Simulation summary

formula	system	method	remark	result
Sn(NMe2)4 adsorbed on Ge(100)-(2×1), with one OH and one H on each dimer, and every OH on the same side of the row	associative (non-dissociative) adsorption at 0.78 nm⁻²	r2SCAN+rVV10	at best metastable, as a reacted form is lower in r2SCAN+rVV10	shortest Sn(adsorbate)-O(surface) bond length 2.63 Å; shortest H···N hydrogen-bond distance (surface O-H donor) 1.67 Å; largest change in d(Sn–N) from the free to the adsorbed molecule 0.065 Å; largest change in d(C–N) from the free to the adsorbed molecule 0.016 Å
anatase TiO<sub>2</sub> co-doped with 1 Al and 1 P on Ti sites per 16 formula units	most stable configuration found, fully relaxed cell, P1 symmetry, ideal anatase axes with a ≤ b	r2SCAN+rVV10	this method missed its lab check; the cell is polar, so this may be a frozen ferroelectric's response	soft-mode frequency along the b axis 206 cm^-1; proportion of the ionic dielectric response along a arising from the soft phonon 0.12; soft-mode share of the b-axis lattice permittivity 0.11; relative weight of the soft mode in the phonon part of the permittivity (E ∥ c) 0.19
hydroxylated bixbyite In2O3(111), with 3.4 bridging OH per nm²	etch step *In + *OH + HF(g) → *In-F + H2O(g) (HF turning OH into H2O), 1.78 nm² cell	r2SCAN+rVV10	not checked against measurements	adsorption energy E<sub>ads</sub> before reaction (negative = exothermic) -1.05 eV; energy of reaction for infinitely separated reactants and products -0.41 eV; reaction energy from separated reactants to separated products at the most favorable site found -0.41 eV; reaction energy before product desorption (relative to isolated reactants) -1.33 eV
In-Ga-Zn oxide (amorphous, 10:1:1 metal atomic ratio)	In atom (bonded to 5 O at 2.06 to 2.26 Å), quenched sample no. 7, free of defects	LAK on r2SCAN geometries	such values missed their lab check, which had only other elements; a learned potential made the glass; the sign means little, as η is near 1	¹¹⁵In C_Q 204 MHz